With HSE06 on r2SCAN geometries, we obtain for a Zn atom (bonded to 4 O at 2.01 to 2.18 Å) in amorphous indium zinc oxide with an atomic In:Zn ratio of 1:3 (melt-quench model no. 3, without defects) (remark: such values missed their lab check; a learned potential made the glass) a nuclear quadrupole coupling constant C_Q of ⁶⁷Zn of 49.2 MHz. With HSE06 on r2SCAN geometries, we obtain for a Zn atom (bonded to 4 O; 3.03 Å from the defect) (the higher in coupling of 2 such) at an O vacancy holding two H (charge 0; as two H on metals; the missing O was bonded to 2 Ga and 1 Zn; nearest metals Ga at 1.7 Å, Zn at 1.9 Å, Ga at 2.9 Å, Zn at 3.4 Å and Zn at 3.6 Å) in amorphous Ga-Zn oxide (Ga:Zn = 1:5) (remark: such values missed their lab check; a learned potential made the glass; includes a lasting rearrangement of the glass) a nuclear quadrupole coupling constant C_Q of ⁶⁷Zn of -18.0 MHz. With r2SCAN meta-GGA, we obtain for a Zn atom (bonded to 3 O; to 4 O without the defect; 3.24 Å from the defect) at interstitial H (charge -1; as a hydroxyl; nearest metals Zn at 2.3 Å, Zn at 2.4 Å, In at 2.7 Å, In at 2.7 Å and In at 3.1 Å) in non-crystalline In–Ga–Zn oxide with [In]:[Ga]:[Zn] = 5:1:6 (remark: such values missed their lab check; a learned potential made the glass; metals trap two of the electrons, and in HSE06 such forms are almost never as stable as charge +1; includes a lasting rearrangement of the glass) a nuclear quadrupole coupling constant C_Q of ⁶⁷Zn of 19.1 MHz and a η (EFG) of 0.81. Calculations on a Zn atom (bonded to 4 O; to 5 O without the defect; 3.40 Å from the defect) at an O vacancy (charge +2; the missing O was bonded to 1 In, 1 Ga and 2 Zn; nearest metals Zn at 1.6 Å, In at 2.3 Å, Zn at 2.3 Å, Ga at 2.7 Å and In at 3.4 Å) in amorphous InGaZnO4 (cooled at 270 K/ps) with LAK on r2SCAN geometries (remark: such values missed their lab check; a learned potential made the glass) yield a nuclear quadrupole coupling constant C_Q of ⁶⁷Zn of 19.7 MHz. With HSE06 on r2SCAN geometries, we obtain for a Zn atom (bonded to 4 O; 2.69 Å from the defect) at an O vacancy holding two H (charge +2; as one H on metal and a hydroxyl; the missing O was bonded to 1 In, 1 Ga and 2 Zn; nearest metals Ga at 1.9 Å, Zn at 2.0 Å, Zn at 2.2 Å, In at 3.1 Å and Ga at 3.5 Å) in amorphous In-Ga-Zn oxide (In:Ga:Zn = 1:3:6) (remark: such values missed their lab check; a learned potential made the glass; the sign means little, as η is near 1) a nuclear quadrupole coupling constant C_Q of ⁶⁷Zn of -12.1 MHz. With LAK on r2SCAN geometries, we obtain for a Zn atom (bonded to 4 O at 1.88 to 2.08 Å) (the higher in coupling of 2 such) in amorphous In-Zn oxide (In:Zn = 1:5) (defect-free, quenched sample 1) (remark: such values missed their lab check; a learned potential made the glass) a nuclear quadrupole coupling constant C_Q of ⁶⁷Zn of -29.2 MHz. With HSE06 on r2SCAN geometries, we obtain for a Zn atom (bonded to 4 O; 3.94 Å from the defect) at interstitial H (charge -1; as a hydroxyl; nearest metals Zn at 2.3 Å, In at 2.5 Å, Ga at 2.6 Å, In at 2.8 Å and In at 3.4 Å) in non-crystalline In–Ga–Zn oxide with [In]:[Ga]:[Zn] = 3:2:1 (remark: such values missed their lab check; a learned potential made the glass; it may ionize in a larger cell; metals trap two of the electrons, and in HSE06 such forms are almost never as stable as charge +1; the sign means little, as η is near 1) a nuclear quadrupole coupling constant C_Q of ⁶⁷Zn of -35.7 MHz. With r2SCAN meta-GGA, we obtain for a Zn atom (neighbours O at 1.91, 1.93 and 1.99 Å; H at 1.73 Å; nearest metal Zn at 2.94 Å; 1.73 Å from the defect) at an O vacancy holding one H (charge -1; as H on metal; the missing O was bonded to 3 In and 1 Zn; nearest metals Zn at 1.9 Å, In at 2.2 Å, In at 2.2 Å, In at 2.8 Å and Zn at 3.5 Å) in amorphous In-Ga-Zn oxide (In:Ga:Zn = 2:1:1) (remark: such values missed their lab check; a learned potential made the glass; it may ionize in a larger cell; metals trap two of the electrons, and in HSE06 such forms are almost never as stable as charge +1; the sign means little, as η is near 1) a nuclear quadrupole coupling constant C_Q of ⁶⁷Zn of -16.3 MHz and a η (EFG) of 0.91. Calculations on a Zn atom (bonded to 4 O; 2.87 Å from the defect) at an O vacancy holding two H (charge 0; as two H on metals; the missing O was bonded to 2 In and 1 Zn; nearest metals Zn at 1.9 Å, In at 2.0 Å, In at 2.1 Å, In at 3.1 Å and In at 3.4 Å) in amorphous In-Zn oxide (In:Zn = 1:1) with r2SCAN meta-GGA (remark: such values missed their lab check; a learned potential made the glass; includes a lasting rearrangement of the glass) yield a nuclear quadrupole coupling constant C_Q of ⁶⁷Zn of -19.6 MHz and a η (EFG) of 0.67. With LAK on r2SCAN geometries, we obtain for a Zn atom (bonded to 4 O; 3.92 Å from the defect) at an O vacancy holding one H (charge +1; as H on metal; the missing O was bonded to 2 Ga and 1 Zn; nearest metals Ga at 1.8 Å, Zn at 1.9 Å, Zn at 2.5 Å, Ga at 3.2 Å and Zn at 3.6 Å) in amorphous Ga-Zn oxide (Ga:Zn = 1:2) (remark: such values missed their lab check; a learned potential made the glass; includes a lasting rearrangement of the glass) a nuclear quadrupole coupling constant C_Q of ⁶⁷Zn of 27.4 MHz. With r2SCAN meta-GGA, we obtain for a Zn atom (with a share of the trapped electrons; neighbours O at 1.92, 1.98 and 2.05 Å; nearest metal In at 2.58 Å; 2.47 Å from the defect) at interstitial H (charge -1; as a hydroxyl; nearest metals Zn at 2.4 Å, Zn at 2.5 Å, Ga at 2.5 Å, Ga at 2.8 Å and In at 3.2 Å) in non-crystalline In–Ga–Zn oxide with [In]:[Ga]:[Zn] = 1:1:4 (remark: such values missed their lab check; a learned potential made the glass; it may ionize in a larger cell; metals trap two of the electrons, and in HSE06 such forms are almost never as stable as charge +1; includes a lasting rearrangement of the glass) a nuclear quadrupole coupling constant C_Q of ⁶⁷Zn of 14.2 MHz and a η (EFG) of 0.64. Calculations on a Zn atom (bonded to 4 O; 2.45 Å from the defect) at interstitial H (charge +1; as a hydroxyl; nearest metals Zn at 2.4 Å, Zn at 2.5 Å, In at 2.8 Å, Ga at 3.0 Å and In at 3.1 Å) in amorphous In-Ga-Zn oxide (In:Ga:Zn = 2:1:2) with HSE06 on r2SCAN geometries (remark: such values missed their lab check; a learned potential made the glass) yield a nuclear quadrupole coupling constant C_Q of ⁶⁷Zn of 16.4 MHz. Calculations on a Zn atom (bonded to 3 O and 2 H; to 4 O without the defect; 1.71 Å from the defect) at an O vacancy holding two H (charge 0; as two H on metals; the missing O was bonded to 1 In and 3 Zn; nearest metals Zn at 1.8 Å, In at 2.1 Å, Zn at 2.1 Å, Zn at 2.6 Å and Zn at 3.5 Å) in non-crystalline In–Ga–Zn oxide with [In]:[Ga]:[Zn] = 1:1:2 with r2SCAN meta-GGA (remark: such values missed their lab check; a learned potential made the glass) yield a nuclear quadrupole coupling constant C_Q of ⁶⁷Zn of 37.7 MHz and a η (EFG) of 0.59. Calculations on a Zn atom (neighbours O at 1.99, 2.02 and 2.04 Å; H at 1.62 Å; nearest metal In at 2.90 Å; 1.62 Å from the defect) at an O vacancy holding one H (charge +1; as H on metal; the missing O was bonded to 3 In and 1 Zn; nearest metals Zn at 1.8 Å, In at 2.1 Å, In at 2.3 Å, In at 2.6 Å and In at 3.4 Å) in amorphous indium zinc oxide with an atomic In:Zn ratio of 2:1 with HSE06 on r2SCAN geometries (remark: such values missed their lab check; a learned potential made the glass; the sign means little, as η is near 1) yield a nuclear quadrupole coupling constant C_Q of ⁶⁷Zn of -21.4 MHz and a η (EFG) of 0.90. With HSE06 on r2SCAN geometries, we obtain for a Zn atom (bonded to 4 O; 3.99 Å from the defect) at interstitial H (charge -1; as a hydroxyl; nearest metals In at 2.6 Å, In at 2.8 Å, Zn at 2.8 Å, In at 2.9 Å and Zn at 3.0 Å) in amorphous In-Ga-Zn oxide (In:Ga:Zn = 4:2:3) (remark: such values missed their lab check; a learned potential made the glass; it may ionize in a larger cell; metals trap two of the electrons, and in HSE06 such forms are almost never as stable as charge +1) a nuclear quadrupole coupling constant C_Q of ⁶⁷Zn of -22.1 MHz. Calculations on a Zn atom (bonded to 5 O; 3.97 Å from the defect) at interstitial H (charge -1; as H on metal; nearest metals In at 1.7 Å, Ga at 1.9 Å, Zn at 2.9 Å, Ga at 3.0 Å and Ga at 3.2 Å) in amorphous In-Ga-Zn oxide (In:Ga:Zn = 3:1:2) with r2SCAN meta-GGA (remark: such values missed their lab check; a learned potential made the glass; usually not the lowest form at this charge) yield a nuclear quadrupole coupling constant C_Q of ⁶⁷Zn of 12.7 MHz and a η (EFG) of 0.74. With r2SCAN meta-GGA, we obtain for a Zn atom (bonded to 4 O at 1.88 to 2.18 Å) in amorphous In-Ga-Zn oxide (In:Ga:Zn = 1:3:2) (defect-free, quenched sample 5) (remark: such values missed their lab check; a learned potential made the glass; the sign means little, as η is near 1) a nuclear quadrupole coupling constant C_Q of ⁶⁷Zn of 27.6 MHz and a η (EFG) of 0.96.